First-principles data

Compound  System  Functional  Remark  Result
the aqueous cleavage of the Si-O bond of Si(NH2)3-OSiH3 (a cluster model of silicon oxynitride) by HF with HCl  3 further explicit waters, etchant at 1 mol/L, its parts already together, an alternative to the lowest path found, associative path  LC-ωPBE-D3(BJ)/SMD//B3LYP-D4  this method missed its lab check  Gibbs energy of activation at 25 °C taken as the largest increase from the reactants or any preceding minimum 103.3 kJ mol⁻¹
reaction of H3O⁺(aq) with the TiO2 model cluster Ti(OH)2F-OTi(OH)3 that hydrolyzes the Ti–O bond  microsolvated by 3 additional H2O, c(etchant) = 1 mol/L, bond hydrolysis  ωB97M-V/SMD//B3LYP-D4  this method missed its lab check; the metal has fewer neighbors than in many solids, so may react far more easily than its film; the metal may hold too few waters; ωB97M-V's barriers on metals are below measured ones; forms with a further bridge, which can be much lower, were left out  Gibbs energy of activation at 25 °C taken as the largest increase from the reactants or any preceding minimum 46.4 kJ mol⁻¹; log10 of the Eyring rate constant per bond (s⁻¹) at 25 °C and 1 M etchant 4.7
attack of HF2⁻, accompanied by NH4⁺, that cleaves the Ge–Si bond of GeH3-SiH3 (a molecular model of SiGe) in water  1 M pre-complexed etchant, +3 explicit H2O, direct reaction, no adduct formed  PBE0-D3(BJ)/SMD//B3LYP-D4  this method missed its lab check; ωB97M-V's barriers for Ge and SiGe are far above those from measured etch rates  Gibbs energy of activation at 25 °C taken as the largest increase from the reactants or any preceding minimum 163.0 kJ mol⁻¹; common logarithm of the transition-state theory (TST) rate per bond per second with 1 molar pre-associated etchant at 25 °C -15.8
Si-Si bond cleavage in SiH(SiH3)2-SiH3 (a cluster model of silicon) by F⁻ in aqueous solution  2 additional explicit water molecules, 1 M etchant, direct pathway without an adduct, not the lowest path found  LC-ωPBE-D3(BJ)/SMD//B3LYP-D4  this method missed its lab check; rough, as a constrained structure stands in for a saddle  Gibbs energy of activation at 25 °C taken as the largest increase from the reactants or any preceding minimum 122.2 kJ mol⁻¹
aqueous oxidation of the Si-Si bond of SiH-Si under the dimer of a nine-atom cage cut from Si(100) and capped with H (a cluster model of silicon) by peracetic acid  +3 explicit H2O, 1 M etchant, 1-step oxidation, alternative to the lowest route found  r2SCAN-D4/SMD//B3LYP-D4  this method missed its lab check  Gibbs energy of activation at 25 °C taken as the largest increase from the reactants or any preceding minimum 71.7 kJ mol⁻¹
HF-mediated Si–O bond scission in the SiO2 model cluster SiF3-OSiH3 in water  no additional explicit H2O molecules, 1 mol/L etchant, associative route  ωB97M-V/SMD//B3LYP-D4  this method missed its lab check  Gibbs energy of activation at 25 °C taken as the largest increase from the reactants or any preceding minimum 102.0 kJ mol⁻¹; log10 of the Eyring rate constant per bond (s⁻¹) at 25 °C and 1 M etchant -5.1; dilute-limit log k at 25 °C (k = second-order Eyring rate constant per bond in M⁻¹ s⁻¹) -5.1
the aqueous cleavage of the Si-N bond of Si(OH)3-NHSiH3 (a cluster model of silicon nitride) by OH⁻  6 further explicit waters, etchant at 1 mol/L, an alternative to the lowest path found, associative path  ωB97M-V/SMD//B3LYP-D4  this method missed its lab check; ωB97M-V's Si-N barriers are far below those from measured etch rates  Gibbs energy of activation at 25 °C taken as the largest increase from the reactants or any preceding minimum 63.6 kJ mol⁻¹
aqueous SiHF2-SiH3 + H2O reaction assisted by NH3 (Si–Si cleavage in a cluster model of silicon)  3 extra explicit H2O, [etchant] = 1 M, associative pathway  r2SCAN-D4/SMD//B3LYP-D4  this method missed its lab check  Gibbs energy of activation at 25 °C taken as the largest increase from the reactants or any preceding minimum 49.6 kJ mol⁻¹; log10 of the Eyring rate constant per bond (s⁻¹) at 25 °C and 1 M etchant 4.1
acidic hydrolysis of SiH3-H with H3O⁺ in aqueous solution (Si–H bond scission)  reactants plus 3 explicit H2O, etchant conc. 1 M, direct non-adduct route  ωB97M-V/SMD//B3LYP-D4  this method missed its lab check; probably too high, as the hydronium must stay beside the bond  Gibbs energy of activation at 25 °C taken as the largest increase from the reactants or any preceding minimum 130.9 kJ mol⁻¹; log10 of the Eyring rate constant per bond (s⁻¹) at 25 °C and 1 M etchant -10.1; dilute-limit log k at 25 °C (k = second-order Eyring rate constant per bond in M⁻¹ s⁻¹) -10.1
HF2⁻ attack on a Si(OH)3-N(CH3)SiH3 cluster representing SiCN with Si–N bond rupture in aqueous medium  3 extra explicit H2O, [etchant] = 1 M, associative pathway  PBE0-D3(BJ)/SMD//B3LYP-D4  this method missed its lab check; ωB97M-V's Si-N barriers are far below those from measured etch rates  Gibbs energy of activation at 25 °C taken as the largest increase from the reactants or any preceding minimum 57.8 kJ mol⁻¹; log10 of the Eyring rate constant per bond (s⁻¹) at 25 °C and 1 M etchant 2.7
NH3-facilitated water attack on cluster-modeled SiGe (GeH3-SiH3) with Ge-Si bond rupture in an aqueous medium  reactants plus 3 explicit H2O, etchant conc. 1 M, direct non-adduct route  PBE0-D3(BJ)/SMD//B3LYP-D4  this method missed its lab check; rough, as its top isn't a saddle; ωB97M-V's barriers for Ge and SiGe are far above those from measured etch rates  Gibbs energy of activation at 25 °C taken as the largest increase from the reactants or any preceding minimum 149.4 kJ mol⁻¹; log10 of the Eyring rate constant per bond (s⁻¹) at 25 °C and 1 M etchant -13.4
NH2O⁻ attack on a GeH(SiH3)2-SiH3 cluster representing SiGe with Ge–Si bond rupture in aqueous medium  reactants plus 3 explicit H2O, etchant conc. 1 M, direct non-adduct route  ωB97M-V/SMD//B3LYP-D4  this method missed its lab check; ωB97M-V's barriers for Ge and SiGe are far above those from measured etch rates  Gibbs energy of activation at 25 °C taken as the largest increase from the reactants or any preceding minimum 132.5 kJ mol⁻¹; log10 of the Eyring rate constant per bond (s⁻¹) at 25 °C and 1 M etchant -10.4; dilute-limit log k at 25 °C (k = second-order Eyring rate constant per bond in M⁻¹ s⁻¹) -10.4
Mo-N scission by H3PO4 at an oxidized Mo nitride surface (aqueous, cluster model MoO2(OH)-NHMoO2OH)  plus 3 explicit H2O, etchant conc. 1 M, route beginning with attachment of the incoming group to the metal  r2SCAN-D4/SMD//B3LYP-D4  this method missed its lab check; rough, as its top isn't a saddle; the metal has fewer neighbors than in many solids, so may react far more easily than its film; the metal may hold too few waters; ωB97M-V's barriers on metals are below measured ones; forms with a further bridge, which can be much lower, were left out  Gibbs energy of activation at 25 °C taken as the largest increase from the reactants or any preceding minimum 20.6 kJ mol⁻¹; log10 of the Eyring rate constant per bond (s⁻¹) at 25 °C and 1 M etchant 9.2
HF2⁻ attack on a Si(OH)2F-OSiH3 cluster representing SiO2 with Si–O bond rupture in aqueous medium  no additional explicit H2O molecules, 1 mol/L etchant, associative route  PBE0-D3(BJ)/SMD//B3LYP-D4  this method missed its lab check; with so few waters the barrier may be far off  Gibbs energy of activation at 25 °C taken as the largest increase from the reactants or any preceding minimum 41.0 kJ mol⁻¹; log10 of the Eyring rate constant per bond (s⁻¹) at 25 °C and 1 M etchant 5.6
HF2⁻ attack on a GaCl2(H2O)-NHGa(OH)2(H2O) cluster representing GaN with Ga–N bond rupture in aqueous medium  microsolvated by 3 additional H2O, etchant at 1 M, associative route (new group binds the metal first), not the lowest identified  ωB97M-V/C-PCM//B3LYP-D4  this method missed its lab check; the metal has fewer neighbors than in many solids, so may react far more easily than its film; the metal may hold too few waters; ωB97M-V's barriers on metals are below measured ones; forms with a further bridge, which can be much lower, were left out  Gibbs energy of activation at 25 °C taken as the largest increase from the reactants or any preceding minimum 51.4 kJ mol⁻¹
the aqueous cleavage of the Si-H bond of Si-H at a corner of a ten-atom cage cut from silicon and capped with H, as on a (111) face (a cluster model of silicon) by OH⁻ with N(CH3)4⁺  3 further explicit waters, etchant at 1 mol/L, its parts already together, associative path  LC-ωPBE-D3(BJ)/SMD//B3LYP-D4  this method missed its lab check  Gibbs energy of activation at 25 °C taken as the largest increase from the reactants or any preceding minimum 76.9 kJ mol⁻¹; common logarithm of the transition-state theory (TST) rate per bond per second with 1 molar pre-associated etchant at 25 °C -0.7